{"compound": "Co2Ni2GeSi", "space_group": "P4/mmm", "method": "MACE-MPA-0 (machine-learned potential)", "min. optical phonon freq. at Γ (imag. as negative) [cm^-1]": 69.59}
{"compound": "orthorhombic K2LiBi", "space_group": "Cmcm", "method": "optPBE-vdW", "min. optical phonon freq. at Γ (imag. as negative) [cm^-1]": 46.72}
{"compound": "tetragonal In2Al2PSb3", "space_group": "P-4m2", "method": "PET-OMat-S (machine-learned potential)", "min. optical phonon freq. at Γ (imag. as negative) [cm^-1]": 44.90}
{"compound": "tetragonal Co4AgIr", "space_group": "P4/mmm", "method": "PET-OMat-S (machine-learned potential)", "min. optical phonon freq. at Γ (imag. as negative) [cm^-1]": 76.03}
{"compound": "Ag3TlZrS4", "space_group": "P-43m", "method": "DFT-PBEsol", "min. optical phonon freq. at Γ (imag. as negative) [cm^-1]": 43.19, "mean clamped-ion dielectric constant": 6.196, "direction-averaged n(0)": 2.489, "Δn (ne − no)": 0.000}
{"compound": "PtPd3Ni4", "space_group": "I4/mmm", "method": "DFT-PBEsol", "min. optical phonon freq. at Γ (imag. as negative) [cm^-1]": 103.4}
{"compound": "tetragonal IrTi7", "space_group": "I4/mmm", "method": "SevenNet-l3i5 (machine-learned potential)", "remark": "doubtful: it relaxed to a cell whose proportions differ from the given one's by over 8%", "min. optical phonon freq. at Γ (imag. as negative) [cm^-1]": 83.57}
{"compound": "trigonal Al2SeS", "space_group": "P-3m1", "method": "rev-vdW-DF2", "min. optical phonon freq. at Γ (imag. as negative) [cm^-1]": 22.51}
{"compound": "trigonal Y3Cu3SeS5", "space_group": "P31m", "method": "PET-OMat-S (machine-learned potential)", "min. optical phonon freq. at Γ (imag. as negative) [cm^-1]": 76.17}
{"compound": "Y2ScInN4", "space_group": "Cmmm", "method": "DFT-r2SCAN", "min. optical phonon freq. at Γ (imag. as negative) [cm^-1]": 96.62}
{"compound": "tetragonal Pt10AlGaAs2", "space_group": "I4/mmm", "method": "DFT-HSE06", "min. optical phonon freq. at Γ (imag. as negative) [cm^-1]": 24.96}
{"compound": "tetragonal Ta2Ni2AlIn", "space_group": "P-4m2", "method": "DFT-PBEsol", "min. optical phonon freq. at Γ (imag. as negative) [cm^-1]": 94.84}
{"compound": "orthorhombic Zn8SeTe7", "space_group": "Pmm2", "method": "DFT-PBEsol", "min. optical phonon freq. at Γ (imag. as negative) [cm^-1]": 41.08}
{"compound": "Fe5Ni6Ge", "space_group": "C2/m", "method": "DFT-PBEsol", "min. optical phonon freq. at Γ (imag. as negative) [cm^-1]": 108.2}
{"compound": "TaCoPtAl5", "space_group": "Pmm2", "method": "EAM (force field)", "remark": "doubtful: it relaxed to a cell whose proportions differ from the given one's by over 8%", "min. optical phonon freq. at Γ (imag. as negative) [cm^-1]": 79.96}
{"compound": "Ge2SSe", "system": "sheet", "method": "DFT (LDA)", "min. optical phonon freq. at Γ (imag. as negative) [cm^-1]": 79.22}
{"compound": "hexagonal Mn6ZnGe", "space_group": "P-6m2", "method": "MACE-MPA-0 (machine-learned potential)", "min. optical phonon freq. at Γ (imag. as negative) [cm^-1]": 77.09}
{"compound": "tetragonal Ir5Au", "space_group": "P4/mmm", "method": "PET-OMAD-S (machine-learned potential)", "min. optical phonon freq. at Γ (imag. as negative) [cm^-1]": 66.27}
{"compound": "monoclinic PdSnSe4", "space_group": "P21/c", "method": "rev-vdW-DF2", "remark": "doubtful: it relaxed to a cell whose proportions differ from the given one's by over 8%", "min. optical phonon freq. at Γ (imag. as negative) [cm^-1]": 27.59}
{"compound": "monoclinic In2GaAlO6", "space_group": "Cm", "method": "SevenNet-0 (machine-learned potential)", "min. optical phonon freq. at Γ (imag. as negative) [cm^-1]": 67.68}
{"compound": "tetragonal Ti3Co4Al", "space_group": "P4/mmm", "method": "MACE-MPA-0 (machine-learned potential)", "min. optical phonon freq. at Γ (imag. as negative) [cm^-1]": 128.0}
{"compound": "cubic CdIrNiGa", "space_group": "F-43m", "method": "PET-OMat-S (machine-learned potential)", "min. optical phonon freq. at Γ (imag. as negative) [cm^-1]": 112.6}
{"compound": "cubic LuAgCuAl", "space_group": "F-43m", "method": "PET-OMat-S (machine-learned potential)", "min. optical phonon freq. at Γ (imag. as negative) [cm^-1]": 97.70}
{"compound": "Ba2Zn2AsSbF2", "space_group": "P4mm", "method": "PET-MAD-S 1.6 (machine-learned potential)", "min. optical phonon freq. at Γ (imag. as negative) [cm^-1]": 63.84}